Simulation summary

HSE06 gives AgSr₂O₂Cl in No. 166 an onset of strong absorption (10 per μm) of 4.491 eV, a reflectance at 589 nm of 9.563 %, a refractive index at 589 nm of 1.895, an extinction coefficient at 589 nm of 0.000, a refractive index at 193 nm of 1.444 and an extinction coefficient at 193 nm of 0.987. r²SCAN0 gives Sc₃LaO₆ in No. 148 an onset of strong absorption (10 per μm) of 7.031 eV, a reflectance at 589 nm of 9.559 %, a refractive index at 589 nm of 1.895, an extinction coefficient at 589 nm of 0.000, a refractive index at 193 nm of 2.307 and an extinction coefficient at 193 nm of 0.000.